Within HSE06@PBE, SnHfSSe3 (#156) (under biaxial strain of -3% in the (0001) plane) is found to have a theoretical electronic band gap of 0.83 eV.